Computed values

Formula  Space group  System  Method  Average DOS within approximately ±0.4 eV of the Fermi level [states/eV per atom]
YPt2Cu  P4/mmm  Ni substituting for Pt, 1 in 16  HSE06  0.136
SrHfB2C2  P-3m1  P(C) center, 1 in 8  PBEsol  0.245
BaZnCdGa2  C2  -  PBEsol  0.454
Ti4ZnAl11  P4mm  Ga(Al) center (site 6 of 7), 2.27% Ga  r2SCAN  0.332
CaPtPb2O6  Cmmm  -  AM05  0.302
Ba2CaTcO6  I4/m  -  r2SCAN  0.533
Ca2AgIn8  P4/mmm  -  r2SCAN  0.412
Mg2TaPt3  P4/mmm  Zn(Mg) center, 1 in 8  SCAN+rVV10  0.398